When LaSeBr (P4/nmm) is calculated with HSE06+D3 (remark: without LO-TO splitting), the top zone-centre optical mode is 192 cm^-1. We ran rVV10 on MoO2I2 (C2/c) (at 4 GPa) and found that its frequency of the lowest Γ-point optical mode (negative values denote imaginary frequencies) is 46.49 cm^-1. When Hf2CN4 (P-3m1) is calculated with TPSS, the volume per atom is 12 Å^3/atom. When SrPdCuGe2 (I-4m2) is calculated with DFT-r2SCAN, the ρλ along the c-axis is 10.88 10⁻¹⁶ Ω m². When MgZrRhCu (F-43m) is calculated with DFT-PBEsol, the B0 is 134 GPa. When HfTi4S3Se7 (P3m1) is calculated with r2SCAN+D3(BJ) (remark: without LO-TO splitting), the top zone-centre optical mode is 352 cm^-1. When NiRh3Si8 (Pm-3m) is calculated with DFT-PBEsol, the DOS within ~0.4 eV of EF is 0.249 states/eV per atom and the Γ-point frequency of the computational cell's topmost phonon branch is 398.4 cm^-1. We ran MACE-MPA-0+D3(BJ) (machine-learned potential) on Rb2Li2ZnCdSe4 (C222) (remark: without LO-TO splitting) and found that its top zone-centre optical mode is 360 cm^-1. When Zr2IClBr4 (Pm) is calculated with rVV10, the B0 is 16 GPa. When ScYN2 (P2/m) is calculated with r2SCAN+rVV10 (remark: doubtful: it includes the strain energy of another functional's geometry), the E_form is -2.1 eV per atom. We ran DFT-HSE06 on CaRuPb2O6 (R-3) and found that its magnetic moment per atom is 0.2 μB/atom. When Au4Ag2ZnCd (I4/mmm) (+3% uniaxial strain along [110]) is calculated with DFT-HSE06, the volume per atom is 18 Å^3/atom. We ran PBEsol+D3 on Na2InGaH4 (Amm2) (+0.8% uniaxial strain along [001]) and found that its volume per atom is 16 Å^3/atom. When Sc2ZrN3 (Immm) (-1.5% uniaxial strain along [010]) is calculated with DFT-r2SCAN, the calculated bandgap energy is 0.0 eV. We ran GAM on Ta4As5P3 (P1) and found that its volume per atom is 17 Å^3/atom. When potassium tellurate(VI) (K2TeO4) (I4/mmm) is calculated with DFT (LDA), the calculated min. direct gap is 2.018 eV.